Calculated properties

Formula	Symmetry	System	Functional	Remark	Result
clean α-Al₂O₃(0001) surface	-	O atom (in C2H3O2; bonded to C; accepting an H bond from O) of reacted acetic acid (split into C2H3O2 (on Al) and H (on O)), surface coverage 0.73 nm⁻²	HSE06 ΔSCF on r2SCAN+rVV10 geometries	not checked against measurements; other products may be lower	O 1s BE shift (reference: O attached to C in AcOH vapor) -1.14 eV
N vacancy with added H near the interface of pseudomorphic Al0.25Ga0.75N on GaN(0001)	-	1.6 Å deep in GaN, interface 1, Ga-face (0001) GaN/Al₀.₂₅Ga₀.₇₅N	TASK	one site in one model; a metastable level in HSE06; its depth differs with its charge; the same calculation in HSE06 missed its lab check	energy of the +1/0 transition level relative to the valence-band edge of GaN 1.60 eV
isolated neutral Mo–Re atom pair	-	classical trajectories on the repulsive branch of the lowest potential curve found, at the stated c.m. energy	scalar-relativistic ωB97M-V	not checked against measurements	momentum transfer cross-section σmt at a collision energy of 100 eV 4.67 Å²; momentum transfer cross-section σmt at a collision energy of 300 eV 3.21 Å²; momentum transfer cross-section σmt at a collision energy of 1000 eV 1.93 Å²; momentum transfer cross-section σmt at a collision energy of 3000 eV 1.08 Å²
gaseous Zr(NEtMe)2	-	name: bis(ethylmethylamido)zirconium	ωB97M-V//ωB97X-D3(BJ)	-	Zr 5s weight in the excess-electron MO of the relaxed anion 57 %; Zr 4d weight in the excess-electron MO of the relaxed anion 26 %; fraction of the relaxed anion's excess-electron orbital outside the occupied free-atom shells 12 %; excess-electron orbital RMS radius (optimised anion) 2.8 Å
N on O's site with added H near the interface of amorphous HfO2 on amorphous InGa3Zn2O8	-	6.4 Å into the amorphous InGa3Zn2O8 from interface 1	HSE06 hybrid DFT	one site in one model; shallow levels aren't counted; the passivant doesn't stay bonded at the defect; includes a wider rearrangement of the stack; its depth differs with its charge	equilibrium charge state for EF = E_VBM of a-InGa₃Zn₂O₈ 2 e; equilibrium charge state at EF = EC in a-InGa₃Zn₂O₈ 0.00 e
zinc- and hafnium-codoped wurtzite AlN, with 12.5% and 12.5% of cation sites occupied, respectively	-	σ = 0, monodomain, single SQS configuration, Al₃₆Zn₆Hf₆N₄₈	r2SCAN+rVV10	-	clamped-ion e33 -0.53 C m⁻²; ion-relaxation contribution to e33 2.73 C m⁻²; clamped-ion elastic stiffness constant c33 426 GPa
OZn	-	Y at the Zn position (Y_Zn)	r2SCAN with HSE06 band edges	a further charge may be stable; this method missed its lab check	upper limit of the stable charge-state range 1 e; lowest stable defect charge state 0.00 e
H_i in a-In-Ga-O (In:Ga = 3:1)	-	180-atom supercell, sample 8, EF at the CBM, referenced to ½H₂	HSE06 hybrid DFT	a learned potential made the glass; not checked against measurements	E_form (q = +1, most stable site) -1.58 eV; formation energy at the energetically preferred site for net charge -1, taking only the hydride form for the -1 state 1.29 eV
substitutional Sn on the Ga site in freestanding GaS monolayer	-	-	HSE06 hybrid DFT	such values missed their lab check	charge-state transition level (0/+) referenced to the VBM 2.10 eV; charge-state transition level (0/+) under the CBM 1.13 eV; ε(+1/0) vs. vacuum -4.67 eV; charge-state transition level (−/0) referenced to the VBM 2.65 eV; charge-state transition level (−/0) under the CBM 0.59 eV; ε(0/-1) vs. vacuum -4.12 eV
Ni	-	Cu–vacancy pair (V_Ni–Cu_Ni), in the lowest-lying minimum on its diffusion path	DFT (PBEsol)	a rival form or path lies close; the same calculation in RPBE missed its lab check	lowest eigenvalue of the elastic dipole tensor (positive for lattice expansion) -4.4 eV; middle principal value of the elastic dipole tensor Pij (positive = expands the crystal) -4.0 eV; largest principal value of the elastic dipole tensor (positive for lattice expansion) -3.9 eV
a-HfO₂ (6.7 OH/nm²)	-	reaction O-H* + Hf(NEtMe)4 → O-Hf(NEtMe)3* + HNEtMe (Hf(NEtMe)4 = tetrakis(ethylmethylamido)hafnium) at a full inhibitor layer of trimethoxy(propyl)silane (bound by Si(nPr)(OMe)3 + H* → SiC5H13O2* + CH4O; 2.5 per nm²), supercell area of 1.19 nm²	HSE06-D3(BJ)//r2SCAN+rVV10	not checked against measurements; from a constrained structure, not a true saddle; one patch of a glass that a learned potential made	transition-state energy referenced to the reactants at infinite separation 3.31 eV; ΔE‡ (from the adsorbed state) 4.10 eV; increase in TS energy caused by the inhibitor, relative to the uninhibited surface, each at its best site 5.50 eV
zinc-blende InAs	F-43m	H on As's site, charge +2, H relaxed off the site, like an interstitial beside a vacancy, no free-carrier scattering	HSE06 (partly with r2SCAN force constants) + T-matrix and Boltzmann transport	the same calculation in r2SCAN missed its lab check on dopants that give free carriers; the defect's scattering is probably a little low	critical defect concentration for a 10% drop in κL at 300 K 1.9e+18 per cm³; critical defect concentration for a 50% drop in κL at 300 K 3.4e+19 per cm³
amorphous Si₃N₄ surface with 4.3 NH₂ nm⁻² and 4.3 NH nm⁻²	-	bis(tert-butylimido)bis(dimethylamido)molybdenum adsorbed on a full inhibitor layer of acetylacetone (enol) (bound by Hacac + NH2* → C5H7O2* + NH3; 3.4 per nm²), less one molecule per cell,, supercell area of 1.16 nm²	transition-state theory on rev-vdW-DF2//r2SCAN+rVV10	not checked against measurements; crowded by its periodic images; one patch of a glass that a learned potential made; the slab has a lower form; with estimated vibrations	150 °C rate constant for desorption as the intact molecule, as log10(k/s⁻¹) 11.7
AlAs	-	antisite Al on the As sublattice (Al_As), charge -2, atom: As with 4 Al at 2.42 to 2.49 Å, 4.1 Å from the defect	r2SCAN ΔSCF	such values missed their lab check	change in arsenic 3d binding energy from its perfect-crystal value -0.71 eV; initial-state component of the arsenic 3d XPS chemical shift, referenced to the defect-free host -0.68 eV; core-hole screening component of the arsenic 3d XPS chemical shift vs. the defect-free crystal -0.03 eV
pristine Ir(111)	-	N atom (bonded to 2 C and Si; one of 3 alike) of intact adsorbed SiH(NMe2)3, surface coverage 0.98 nm⁻²	PBEsol ΔSCF on r2SCAN+rVV10 geometries	its lab check passed, but had no case like this; at best metastable, as a reacted form is lower	binding energy Eb of the nitrogen 1s level with respect to the Fermi energy after calibration to one experimental line 398.86 eV
polar orthorhombic (Pca21) Hf0.5Zr0.5O2 with Al on 12.5% of the cation sites and compensating vacancies on 3.12% of the O sites	-	(001) film at 0% biaxial strain, one quasi-random Hf14Zr14Al4O62 cell	HSE06 on r2SCAN+rVV10 geometries	not checked against measurements; a more distorted form of the stress-free polar phase is lower	theoretical bandgap energy (counting any defect levels) 4.92 eV
T-phase (P42/nmc) Hf₀.₅Zr₀.₅O₂ (101) film with 6 layers of metal ions and vacuum on both sides	-	indexed on a 3.6 × 3.6 × 5.2 Å cell, Hf and Zr in alternate planes, bare, doped with 2 N for O and 1 O vacancy per 45 Å² cell, dopants in the outermost cation layer	PBEsol on r2SCAN+rVV10 geometries	the same calculation in r2SCAN+rVV10 missed its lab check; the doped film is only metastable; the doped film is only metastable with the dopants in the middle	segregation energy (mid-slab reference, negative values favourable) -0.283 eV per N
Sr-doped orthorhombic Pbcn HfO₂ with 3.12% of cation sites doped and charge-compensating O vacancies on 1.56% of O sites	-	in-plane lattice fixed to the polar phase's (001) plane at -2% biaxial strain, most stable orientation of this phase, one Hf₃₁SrO₆₃ special quasirandom structure	r2SCAN+rVV10	not checked against measurements	energy relative to the polar orthorhombic Pca2_1 film 46.5 meV per formula unit
P42/nmc-phase Hf₀.₅Zr₀.₅O₂ whose cation sites are 12.5% Nb and whose anion sites are 6.25% N	-	zero stress, one Hf₁₄Zr₁₄Nb₄O₆₀N₄ special quasirandom structure (SQS)	DFT-LDA	the same calculation in r2SCAN+rVV10 missed its lab check	total energy relative to the ferroelectric orthorhombic phase (Pca21) 45.6 meV per formula unit
amorphous InGaO_x (In/Ga = 2/1)	-	O atom (bonded to 5 In; 3.21 Å from the defect) at an O vacancy (charge 0; the missing O was bonded to 4 In; nearest metals In at 1.9 Å, In at 2.1 Å, In at 2.2 Å, In at 2.6 Å and In at 3.6 Å)	r2SCAN meta-GGA	such values missed their lab check; a learned potential made the glass; it may ionize in a larger cell	C_Q (e²qQ/h) of ¹⁷O -2.05 MHz; EFG asymmetry parameter η 0.62
(33-64) TB in WC-type TaN	-	-	DFT (PBEsol)	not checked against measurements; a lower structure may exist	interfacial energy of the grain boundary 3.699 J m-2
gaseous Ag(CNMe)⁻	-	singlet, in loosely held pieces, anion of: (methyl isocyanide)silver	ωB97X-D3(BJ)	-	zero-point vibrational energy 1.243 eV; minimum harmonic frequency ω_min 37 cm⁻¹; maximum harmonic wavenumber ν̃_max 3196 cm⁻¹
Ru	P63/mmc	Mo on Ru's site at the top of the slip by 1/3[1-100] on (0001)	r2SCAN meta-GGA	-	Bader charge of Mo at the site nearest the fault plane 0.82 e; nearest-neighbour distance of Mo at the site closest to the fault plane 2.658 Å; Bader charge on Mo in the bulk-like region far from the fault 0.85 e; nearest-neighbor distance of Mo far from the fault 2.645 Å; relaxation volume Ω_rel in the bulk-like region distant from the fault 1.9 Å^3
Cp(ads) → cyclo[CCHCHCHCH](ads) + H(ads) on the Mo(111) surface	-	-	RPBE//rev-vdW-DF2	-	barrier height from the adsorbed reactant to the transition state 1.05 eV
T-phase (P42/nmc) ZrO₂ (101) film with 6 layers of metal ions and vacuum on both sides	-	indexed on a 3.6 × 3.6 × 5.2 Å cell, 1×2 cell, bare, doped with 2 Y for Zr and 1 O vacancy per 91 Å² cell, dopants in the outermost cation layer	r2SCAN on r2SCAN+rVV10 geometries	not checked against measurements	E_sol (from bixbyite Y₂O₃, releasing m-ZrO₂) -0.837 eV per Y; vacuum-level step change ΔΔE_vac (doped minus undoped, dopant side minus opposite side) -0.40 eV
In-Ga-Zn oxide (amorphous, 1:3:6 metal atomic ratio)	-	O atom (bonded to 2 Ga and 1 Zn; to 3 Ga and 1 Zn without the defect; 2.46 Å from the defect) at an O vacancy holding one H (charge -1; as H on metal; the missing O was bonded to 2 Ga and 1 Zn; nearest metals Ga at 1.8 Å, Zn at 2.0 Å, Ga at 2.4 Å, Zn at 2.5 Å and Zn at 3.1 Å)	r2SCAN meta-GGA	such values missed their lab check; a learned potential made the glass; it may ionize in a larger cell; metals trap two of the electrons, and in HSE06 such forms are almost never as stable as charge +1; the sign means little, as η is near 1	C_Q (e²qQ/h) of ¹⁷O 2.85 MHz; EFG asymmetry parameter η 1
In-Ga-Zn oxide (amorphous, 3:1:2 metal atomic ratio)	-	Zn atom (bonded to 4 O at 1.94 to 2.02 Å), defect-free quenched configuration #5	HSE06 on r2SCAN geometries	such values missed their lab check; a learned potential made the glass	C_Q (e²qQ/h) of ⁶⁷Zn 24.6 MHz
gas-phase reaction WOBr4 → WOBr3 + Br	-	-	rev-vdW-DF2//PBE0-D3(BJ)	not checked against measurements	ΔH_rxn at 298 K 237.3 kJ/mol
O₂Zr	Pca2₁	Pd at the Zr position (Pd_Zr)	r2SCAN meta-GGA	-	minimum Pd–O interatomic distance in charge state +1 1.98 Å; Δr(Pd) from the lattice site, q = +1 0.36 Å; minimum Pd–O interatomic distance in charge state -3 2.11 Å; Δr(Pd) from the lattice site, q = -3 0.46 Å; minimum Pd–O interatomic distance in charge state -4 2.06 Å; Δr(Pd) from the lattice site, q = -4 1.18 Å
reaction CpH* → (Cp)* + H* on Si-terminated tetragonal MoSi2(112)	-	-	r2SCAN+rVV10//rev-vdW-DF2	the same calculation in rev-vdW-DF2 missed its lab check	barrier height from the adsorbed reactant to the transition state 1.25 eV; TS energy vs. gas-phase reactant -0.72 eV
the Os adatom on Al-terminated CsCl-type OsAl(100)	-	ideal cut, lowest-energy termination	r2SCAN meta-GGA	not checked against measurements; uses lower magnetic states in which it wasn't relaxed	300 °C effective formation energy referred to the bulk crystal at stoichiometry 2.20 eV
elementary step CHOH* + * → COH* + H* on Cu(111)	-	-	harmonic transition-state theory on optB88-vdW//rev-vdW-DF2	the same calculation in rev-vdW-DF2 missed its lab check on barriers	200 °C forward rate constant, log10(k/s⁻¹) 5.5; 300 °C forward rate constant, log10(k/s⁻¹) 6.8; 400 °C forward rate constant, log10(k/s⁻¹) 7.8; log10(k_rev/s⁻¹) at 300 °C, per site at unit coverages 7.9